Computed values

Calculations on VNbO₄ (space group P-42₁m) (nonmagnetic calculation) with rSCAN (remark: doubtful: it includes the strain energy of another functional's geometry) yield an energy relative to the ferromagnetic start of 742.0 meV per V atom.